Computed values

DFT-PBEsol gives a hafnium dopant on an aluminum site in AlSb (aluminum antimonide) (charge +1) an on-site IFC of Hf (isotropic) of 10.9 eV/Å².